We ran MS-PBEl on a niobium atom occupying a zirconium lattice site in ScZrF6 (Fm-3m) (1 in 4) (remark: doubtful: it includes the strain energy of another functional's geometry) and found that its substitution energy is 3.36 eV.
We ran r2SCAN+D3(BJ)-ATM on a zirconium atom occupying a calcium lattice site in BaSrCa2Pt (P2/m) (1 in 12) and found that its substitution energy is 1.28 eV.
When a gallium atom occupying an aluminum lattice site (site 2 of 3) in InAl3B2As6 (P1) (1 in 6) is calculated with r2SCAN+SOC (remark: doubtful: it includes the strain energy of another functional's geometry), the substitution energy is 0.35 eV.
We ran HSE on an actinium atom occupying a barium lattice site in Ba2LaTaO6 (R-3) (1 in 8) (remark: doubtful: it includes the strain energy of another functional's geometry) and found that its substitution energy is 0.97 eV.
We ran r²SCAN on a silicon atom occupying a gallium lattice site in Li2InGaSe4 (I-4) (1 in 5) and found that its substitution energy is 2.24 eV.
When a bismuth atom occupying a sulfur lattice site in GeS2 (germanium disulfide) (I-42d) (1 in 20) is calculated with r2SCAN+D3(BJ), the substitution energy is 1.65 eV.
When a zinc atom occupying a silicon lattice site in chalcopyrite magnesium silicon arsenide (1 in 10) is calculated with N12, the substitution energy is 1.63 eV.
We ran PET-OMat-S (machine-learned potential) on a gallium atom occupying an aluminum lattice site in Zr2ZnAl (I4/mmm) (1 in 8) and found that its substitution energy is -0.23 eV.
When a zinc atom occupying an indium lattice site in GdInO3 (gadolinium indate) (P6_3cm) (1 in 6) is calculated with HSE (remark: doubtful: it includes the strain energy of another functional's geometry), the substitution energy is 2.60 eV.
When a copper atom occupying a tantalum lattice site (site 1 of 2) in 6R-tantalum disulfide (1 in 8) is calculated with HSE (remark: doubtful: it includes the strain energy of another functional's geometry), the substitution energy is 3.70 eV.
We ran PET-OMAD-S (machine-learned potential) on an indium atom occupying a zinc lattice site (site 2 of 8) in Zn8S3Se4Te (P3m1) (1 in 24) and found that its substitution energy is 0.99 eV.
When Ga substituting for Mo in A15 Mo3Sn (Pm-3n) (1 in 24) is calculated with rev-vdW-DF2 (remark: doubtful: it includes the strain energy of another functional's geometry), the substitution energy is 0.92 eV.